## Mg hopping along the coincidence-site interface of Cu(111) with Si-terminated cubic 3C-SiC(111), coincidence-site match of 13:9 surface cells, θ = 13.9°, SiC strain -1.4%, -1.4%
RPBE results
remark: the same calculation in r2SCAN missed its lab check; an idealized interface
ΔE_seg (reference: most stable solute site in bulk Cu, negative = segregation favored): -0.25 eV